Calculated properties

According to r²SCAN, the (011) surface of Ag2GeTeS2 in Imm2, #44 (remark: may be polar) has a surface energy γ of 0.4 J m-2.